{"compound": "beta-Ga2O3", "space_group": "C2/m", "system": "Zn on Ga's site, on the Ga site with 4 O neighbours at a mean 1.84 Å, net spin 1 μB at charge 0 and 0 μB at charge -1, in a metastable form at charge -1", "method": "HSE06 hybrid DFT", "remark": "the carrier changes its orbital on the way; the host also self-traps holes; from an extrapolated curve; such barriers missed their lab check, and real ones can be far lower", "hole capture barrier Eb (classical, CCD, initial charge state q = -1) [eV]": 0.00}
{"compound": "4H-silicon carbide", "space_group": "P63mc, No. 186", "system": "S-Sc pair (SC–ScSi), global-minimum configuration found for each charge state", "method": "HSE06 hybrid DFT", "remark": "not checked against measurements", "lowest principal value of the defect elastic dipole, q = +1, Fermi energy at the valence-band maximum (expansion positive) [eV]": 10.4, "second-largest principal value of the elastic dipole tensor Pij at q = +1 with the Fermi level at the valence band edge (positive sign for expansion) [eV]": 33.8, "largest principal value of the elastic dipole tensor in charge state +1 with the Fermi level at the VBM (positive for lattice expansion) [eV]": 33.8}
{"compound": "B/P co-doped amorphous silica (3 B and 2 P per 14 Si, Si28B6P4O75 supercell)", "system": "reaction Si-O + HCl → Si-Cl + H-O of one molecule with one Si-O bond, site selected as typical, Si–O distance 1.61 Å, first shell of 4 O for the attacked Si and 2 Si for the leaving O, Si–O–Si = 147°", "method": "r2SCAN+rVV10", "remark": "the glass is a bond-switching model", "calculated gamma-point energy gap of the simulation cell before exposure to the molecule [eV]": 5.61, "calculated supercell band gap at Γ with the unreacted molecule nearby [eV]": 5.68, "calculated cell bandgap at the Γ point after the reaction [eV]": 5.56}
{"compound": "gas-phase protolysis Pt(CH3)(cod)F + HF → Pt(cod)F2 + CH4", "system": "cod: 1,5-cyclooctadiene", "method": "ωB97X-D3(BJ)", "activation entropy ΔS‡ at 298 K and 1 bar for the singlet pathway from isolated reactants [J/(mol K)]": -151.9, "zero-point energy of the singlet transition state relative to the separated reactants [kJ/mol]": -1.6}
{"compound": "cubic In3AlAs4", "space_group": "P-43m, No. 215", "system": "substitutional Ir impurity at the In site (IrIn), chemically ordered alloy, elemental reservoirs (Δμi = 0 for all species)", "method": "r2SCAN+rVV10 with HSE06 band edges", "remark": "not checked against measurements", "defect formation energy with EF halfway between the VBM and CBM [eV]": 2.39, "lowest-formation-energy charge state at midgap [e]": 1}
{"compound": "amorphous Y2O3 network", "system": "reaction Y-O + NH3 → Y-NH2 + H-O of one molecule with one Y-O bond, for one 2.21 Å bond chosen as representative, with 6 O around the Y under attack and 4 Y around the leaving O, at 94°, 106° and 132° to the bond", "method": "PBE0-D3(BJ) on r2SCAN+rVV10 geometries", "remark": "barely checked against measurements; a learned potential made the glass; other bonds change too; probably about 0.2 eV too low, to judge by coupled cluster on molecules; the search is unsure in glasses with a metal; the highest of 2 saddles; includes the molecule's move from another atom, where it may react more easily; the attacked bond doesn't fully break", "activation energy relative to the molecule's lowest-energy state next to the bond [eV]": 0.96}
{"compound": "bare tetragonal W2N(001), of the β-Mo2N type", "system": "ordered monolayer of the amine C8H19N (R-NH2 → RNH2*, R = octyl), 3.64 molecules per nm², 2 per cell", "method": "r2SCAN+rVV10 on rev-vdW-DF2 geometries", "remark": "not checked against measurements", "work function Φ of the uncoated substrate [eV]": 3.92}
{"compound": "In-Zn-O in the amorphous phase (In:Zn at. ratio 1:1)", "system": "O atom (bonded to 2 In and 2 Zn; 3.56 Å from the defect) at an O vacancy holding two H (charge 0; as two H on metals; the missing O was bonded to 3 In and 1 Zn; nearest metals Zn at 1.9 Å, In at 2.1 Å, In at 2.2 Å, In at 2.8 Å and In at 3.0 Å)", "method": "r2SCAN meta-GGA", "remark": "not checked against measurements; a learned potential made the glass; with the core hole its sign may differ", "O 1s BE shift (initial state only) vs. mean O BE of the defect-free film [eV]": 0.39, "O 1s BE shift (initial state only, same atom, defective minus pristine) [eV]": 0.06}